B2GP-PLYP-D3(BJ)//ωB97X-D3(BJ) run on the gas-phase ion-pair formation e⁻ + IrI2 → IrI⁺ + I⁻ + e⁻ (remark: not checked against measurements) finished: thermochemical threshold energy at 0 K = 8.40 eV
PBE0-D3(BJ)//ωB97X-D3(BJ) run on gas-phase dissociative ionization e⁻ + GaCl2(NEt2) → GaCl(NEt2) + Cl⁺ + 2 e⁻ (remark: not checked against measurements) finished: thermochemical threshold energy at 0 K = 17.25 eV
B2GP-PLYP-D3(BJ)//ωB97X-D3(BJ) run on gas-phase dissociative electron attachment e⁻ + Hf(iPr)Cl3 → Hf(iPr)Cl2⁻ + Cl (remark: not checked against measurements) finished: thermochemical threshold energy at 0 K = 4.49 eV
B2GP-PLYP-D3(BJ)//ωB97X-D3(BJ) run on gas-phase dissociative electron attachment e⁻ + Ge(OH)(acac) → Ge(acac) + OH⁻, acac: acetylacetonato (remark: not checked against measurements) finished: thermochemical threshold energy at 0 K = 2.72 eV
B2GP-PLYP-D3(BJ)//ωB97X-D3(BJ) run on FeI(CO)4⁺ formation from gas-phase FeI2(CO)4 (e⁻ + FeI2(CO)4 → FeI(CO)4⁺ + I + 2e⁻) (remark: not checked against measurements; includes a large, rough spin-orbit shift) finished: thermochemical threshold energy at 0 K = 9.80 eV
B2GP-PLYP-D3(BJ)//ωB97X-D3(BJ) run on gas-phase dissociative electron attachment e⁻ + Mo(EtCp)2H2 → Mo(EtCp)H2⁻ + EtCp (remark: not checked against measurements; the double hybrid and the other functionals disagree; a ground state's spin is unsure) finished: thermochemical threshold energy at 0 K = 4.52 eV
B2GP-PLYP-D3(BJ)//ωB97X-D3(BJ) run on Pt⁺ production in the gas phase through e⁻ + PtCl → Pt⁺ + Cl + 2e⁻ (remark: not checked against measurements) finished: thermochemical threshold energy at 0 K = 12.17 eV
r2SCAN-D4//ωB97X-D3(BJ) run on gas-phase dissociative ionization e⁻ + Ru(CO)3(NCMe) → Ru(CO)3⁺ + MeCN + 2 e⁻, NCMe: acetonitrile (remark: not checked against measurements) finished: thermochemical threshold energy at 0 K = 9.22 eV
PBE0-D3(BJ)//ωB97X-D3(BJ) run on the gas-phase dissociative ionization e⁻ + TiCl(NMe2)2 → Ti(NMe2)2 + Cl⁺ + 2 e⁻ (remark: not checked against measurements) finished: thermochemical threshold energy at 0 K = 18.03 eV
r2SCAN-D4//ωB97X-D3(BJ) run on gas-phase dissociative electron attachment e⁻ + SiMe3F → SiMe2F + CH3⁻ (remark: not checked against measurements) finished: thermochemical threshold energy at 0 K = 3.87 eV
CCSD(T)//ωB97X-D3(BJ) run on gas-phase dissociative ionization e⁻ + nBuNH2 → NH2CH2CH2 + C2H5⁺ + 2 e⁻, parent molecule: butylamine finished: thermochemical threshold energy at 0 K = 11.83 eV
r2SCAN-D4//ωB97X-D3(BJ) run on gas-phase dissociative electron attachment e⁻ + CuCl(NCMe) → Cu(NCMe) + Cl⁻, NCMe: acetonitrile (remark: not checked against measurements) finished: thermochemical threshold energy at 0 K = 1.61 eV
PBE0-D3(BJ)//ωB97X-D3(BJ) run on dissociative (e,2e) reaction of gas-phase GeCl3(OCH2CF3) leading to neutral GeCl2(OCH2CF3) and the Cl⁺ ion (remark: not checked against measurements) finished: thermochemical threshold energy at 0 K = 16.71 eV
CCSD(T)//ωB97X-D3(BJ) run on the gas-phase dissociative electron attachment e⁻ + GeMe4 → GeMe3 + CH3⁻ (remark: not checked against measurements) finished: thermochemical threshold energy at 0 K = 3.43 eV
CCSD(T)//ωB97X-D3(BJ) run on gas-phase dissociative ionization e⁻ + BH(NMe2) → B(NMe2) + H⁺ + 2 e⁻ (remark: not checked against measurements) finished: thermochemical threshold energy at 0 K = 16.51 eV
ωB97M-V//ωB97X-D3(BJ) run on reaction SiF(NH2)2(g) + e⁻ → SiF(NH2)⁺(g) + NH2(g) + 2e⁻ (remark: not checked against measurements) finished: thermochemical threshold energy at 0 K = 11.71 eV